First-principles data

Q: What does revTPSS give for cubic Al3Co16Ir4Ti (P-43m, No. 215) (remark: doubtful: it includes the strain energy of another functional's geometry)?
A: The energy of mixing from TiIrCo4 and AlIrCo4 in the F-43m structure is -0.085 meV/atom.

Q: What does DFT (LDA) give for MoSi2-type HfPd2?
A: The density of states within about 0.4 eV of the Fermi level is 0.543 states/eV per atom.

Task: estimate the DFT-r2SCAN result for an antimony atom occupying a selenium lattice site in tetragonal ordered MgSe0.5Te0.5 (P4/mmm, No. 123) (25% Sb doping).
Answer: lattice constant a 4.096 Å, lattice constant c 5.770 Å, mean distance from the doped site to its 6 nearest neighbours 2.954 Å and change in volume per atom 2.829 %

Task: estimate the DFT-PBEsol result for the (100) surface of In2AlN3 (I-4m2) (6.7 Å film).
Answer: electron affinity 4.63 eV

Task: estimate the ωB97X result for a neutral Mg vacancy in MgCd2HgS4 (P3m1) (32-atom cell) (remark: doubtful: the moment doesn't fit the electron count, so bands are partly filled on this k-mesh).
Answer: calculated widest gap near the Fermi level 1.392 eV, calculated gap between filled and empty levels 0.000 eV, net spin moment of the cell 1 μB and largest spin moment on one atom 0.328 μB

Task: estimate the BLYP result for the (001) facet of monoclinic Pd8Pt2Rh (C2/m, No. 12) (5.9 Å thick layer).
Answer: density of states within about 0.2 eV of the Fermi level 2.113 states/eV per atom

Task: estimate the DFT-r2SCAN result for a nitrogen atom occupying an oxygen lattice site (site 2 of 2) in rhombohedral Ni4O8Sr (R-3m, No. 166) (1/16 substitution).
Answer: density of states within about 0.4 eV of the Fermi level 0.336 states/eV per atom, spin polarisation near the Fermi level 58.40 %, net spin moment of the cell 2.997 μB and largest spin moment on one atom 1.167 μB

Task: estimate the DFT-r2SCAN result for the (110) facet of tetragonal Cr5V4 (I4/mmm, No. 139) (18.3 Å thick layer).
Answer: work function 4.89 eV

Q: What does DFT-r2SCAN give for neutral silver on the selenium site in tetragonal Ag2Ba2F2SeTe (P4mm, No. 99) (supercell of 32 atoms)?
A: The mean outward shift of the defect site's first shell of neighbours is 0.031 Å and the largest shift of a host atom is 0.067 Å.

Q: What does r2SCAN+D3(BJ)-ATM give for rhombohedral AgF6Na2Tl (R3, No. 146)?
A: The calculated widest gap near the Fermi level is 1.957 eV and the calculated gap between filled and empty levels is 1.295 eV.

Task: estimate the DFT-r2SCAN result for IrRuPtNiSi4 (Ima2).
Answer: density of states within about 0.4 eV of the Fermi level 0.326 states/eV per atom and energy of mixing from Ir2PtNiSi4 and Ru2PtNiSi4 in the Amm2 structure -9.952 meV/atom

Task: estimate the DFT-HSE06 result for Zr substituting for Fe (site 1 of 2) in Fe3O4 (Amm2) (1 in 18).
Answer: density of states within about 0.4 eV of the Fermi level 0.087 states/eV per atom, spin polarisation near the Fermi level -30.53 %, net spin moment of the cell 4 μB and largest spin moment on one atom 4.080 μB